r2SCAN meta-GGA gives Se substituting for O in SrSiO3 in Pm-3m (1 in 24) a substitution energy of 7.15 eV.